[PBE0-D3(BJ)] gas-phase reaction Cu(allyl)2 → Cu(allyl) + allyl: min. d(Cu-C) to the dissociating ligand, reactant structure = 2.025 Å, longest Cu-C contact to the leaving ligand before dissociation, in the reactant = 2.361 Å, total Wiberg-Mayer bond order to the leaving ligand = 0.70, Σq_Bader over the atoms of the leaving ligand, reactant state = -0.30 e, unrelaxed electronic dissociation energy = 232 kJ/mol